Simulation summary

| Crystal | System | Method | Remark | per-N average adsorption energy relative to gaseous NH3 minus 3/2 gaseous H2, negative if exothermic [eV] |
|---|---|---|---|---|
| N-atom adlayer on RhAl(110) (Al/Rh-terminated) | θ_N = 5.3 atoms/nm² | BEEF-vdW on rescaled rev-vdW-DF2 geometries | the same calculation in rev-vdW-DF2 missed its lab check on pure metals; metastable, as a structure with two adatoms bonded lies lower | 1.21 |
| adsorbed atomic N layer on the Rh(100) face | θ_N = 10.4 atoms/nm² | rev-vdW-DF2 | this method missed its lab check on pure metals; metastable, as a structure with two adatoms bonded lies lower | 0.83 |